We ran r²SCAN on La2IrPdAu (P4/nmm) and found that its density of states at the Fermi level with spin-orbit coupling is 0.35 per eV per atom.

When Ba3LaSe4 (Cmmm) is calculated with r²SCAN+rVV10, the avg. Bader charge (Ba) is 1.36 e, the avg. Bader charge (La) is 1.75 e and the avg. Bader charge (Se) is -1.45 e.

We ran r²SCAN on Tm2Co3Si5 (C2/c) and found that its formation energy is -0.7 eV atom⁻¹.

When C2H4Cl2 (Pnma) is calculated with r²SCAN+rVV10, the energy separation between the two highest valence bands is 0.03 eV.

We ran r²SCAN on Np2H2TeS (P-3m1) and found that its first-neighbor distance r(Np–H) is 2.31 Å, its first-neighbor distance r(Np–S) is 2.96 Å and its first-neighbor distance r(H–Te) is 3.16 Å.

We ran r²SCAN+rVV10 on KNaCdSnS4 (I-4) and found that its formation energy is -1.0 eV atom⁻¹.

We ran r²SCAN on ordered Hf0.5Ti1.5C (P-3m1) and found that its R at λ = 450 nm is 40 %, its R at λ = 550 nm is 36 %, its R at λ = 633 nm is 41 % and its R at λ = 650 nm is 43 %.

When BaRuV2O8 (C2/m) is calculated with r²SCAN, the avg. Bader charge (Ba) is 1.70 e, the avg. Bader charge (Ru) is 2.05 e, the avg. Bader charge (V) is 2.24 e and the avg. Bader charge (O) is -1.03 e.

When RaSn2O2(OH)2 (P2_1/m) is calculated with r²SCAN+rVV10, the avg. Bader charge (Ra) is 1.67 e, the avg. Bader charge (Sn) is 1.28 e, the avg. Bader charge (O) is -1.34 e and the avg. Bader charge (H) is 0.57 e.

When V5S8 (P-1) is calculated with r²SCAN, the slope of ln(magnetic moment) vs. ln(volume) is 0.80 and the bulk modulus is 64.1 GPa.

We ran r²SCAN + SOC on FrSbF6 (R-3) and found that its spin splitting of the valence band is 0.00 meV, its VB spin-splitting coefficient α is 0.00 eV Å, its spin splitting Δ_CB is 0.00 meV and its conduction band spin splitting parameter α_c is 0.00 eV Å.

When BaLa2S4 (Cmcm) is calculated with r²SCAN+rVV10, the m*_DOS (electrons) is 0.75 m₀, the effective density of states in the conduction band at 300 K is 1.6e+19 cm⁻³, the energy of the next conduction band above the lowest one is 0.08 eV, the hole eff. mass is 2.0 m₀, the hole density-of-states effective mass is 4.1 m₀ and the effective density of states in the valence band at 300 K is 2e+20 cm⁻³.

We ran r²SCAN+rVV10 on Fr2TiTe3 (Cmcm) and found that its avg. Bader charge (Fr) is 0.78 e, its avg. Bader charge (Ti) is 1.52 e and its avg. Bader charge (Te) is -1.02 e.

We ran r²SCAN on ordered Ag3In0.8Al0.2 (P4/mmm) and found that its Re ε_r at 633 nm wavelength is -20 and its dielectric loss factor ε″ at 633 nm wavelength is 8.1.

We ran r²SCAN+rVV10 on CsKCeS3 (C2/c) and found that its energy above the convex hull is 94 meV atom⁻¹, its cohesive energy of the solid is 4.28 eV atom⁻¹ and its mass density is 3.32 g/cm³.

We ran r²SCAN on Sr3CdIrO6 (R-3c) and found that its zz component of the Sr electric-field-gradient tensor in its principal axis system is -3.66 ×10²¹ V/m², its quadrupole asymmetry parameter for strontium is 0.80, its Sr quadrupolar coupling magnitude is 27.0 MHz, its maximum strontium nuclear quadrupole resonance (NQR) frequency is 4.26 MHz, its zz component of the Cd electric-field-gradient tensor in its principal axis system is -10.5 ×10²¹ V/m² and its quadrupole asymmetry parameter for cadmium is 0.19.

We ran r²SCAN+rVV10 on Ba2SiP2 (P2_1/c) and found that its 5p orbital population per Ba atom (occupied states) is 6.0, its mean energy of the filled barium 5p states measured from the valence band edge is -13.48 eV, its 3p orbital population per Si atom (occupied states) is 3.0, its 3p orbital population per P atom (occupied states) is 4.5 and its mean energy of the filled phosphorus 3p states measured from the valence band edge is -2.18 eV.

When ordered W0.5Mo0.5TeSe (P3m1) is calculated with r²SCAN+rVV10, the avg. Bader charge (W) is 0.95 e, the avg. Bader charge (Mo) is 0.86 e, the avg. Bader charge (Te) is -0.32 e and the avg. Bader charge (Se) is -0.58 e.

When Sr2IrAl (R3m) is calculated with r²SCAN+rVV10, the 5d orbital population per Ir atom (occupied states) is 8.5, the barycentre of the filled part of the Ir 5d band referenced to the Fermi energy is -2.50 eV, the 3p orbital population per Al atom (occupied states) is 2.3 and the barycentre of the filled part of the Al 3p band referenced to the Fermi energy is -2.82 eV.

When Na2NpPuCl8 (P2/m) is calculated with r²SCAN+U, the formation energy is -2.3 eV atom⁻¹.

We ran r²SCAN+rVV10 on YIn3Te4 (R-3m) and found that its formation energy is -0.7 eV atom⁻¹.

We ran r²SCAN on CaCuZn4 (Pmma) and found that its ⟨V_Bader⟩(Ca) is 13.9 Å3, its ⟨V_Bader⟩(Cu) is 15.5 Å3 and its ⟨V_Bader⟩(Zn) is 18.1 Å3.

We ran r²SCAN+rVV10 on Ba2HfSe4 (P2_1/m) and found that its effective electron mass at 5° to the ab-plane normal is 0.52 m₀, its electron effective mass along the b axis is 0.86 m₀ and its electron effective mass m_e* at 5° from a is 0.89 m₀.

We ran HSE on PtRhO4 (I4_1md) and found that its calculated bandgap energy is 0.0 eV.

When Y4C2SeS (P-6m2) is calculated with r²SCAN + SOC, the spin splitting of the valence band is 0.00 meV and the spin splitting Δ_CB is 0.00 meV.

We ran r²SCAN+rVV10 on BiHgTeI (P3m1) and found that its volume per atom is 41 Å^3/atom.

When Sc2Ag2Al (Cmmm) is calculated with r²SCAN, the Re ε_r at 633 nm wavelength is -6.4 and the dielectric loss factor ε″ at 633 nm wavelength is 15.

When CaZrSe3 (Pnma) is calculated with r²SCAN+rVV10, the electron band mass is 0.56 m₀.

When La3Rh8Bi (R3m) is calculated with r²SCAN, the volume per atom is 19 Å^3/atom.

When Pd2ZnBi (P4/mmm) is calculated with r²SCAN, the ⟨V_Bader⟩(Pd) is 18.1 Å3, the ⟨V_Bader⟩(Zn) is 11.9 Å3 and the ⟨V_Bader⟩(Bi) is 22.4 Å3.

When BaYCuTe3 (P2_1/m) is calculated with r²SCAN+rVV10, the m_h* along b is 0.31 m₀, the hole mass along an axis tilted 14° from [101] is 1.9 m₀ and the hole mass along an axis tilted 12° from [10−1] is 9.6 m₀.

We ran r²SCAN on CrMnIr2 (P4/mmm) and found that its bulk elastic modulus is 227 GPa.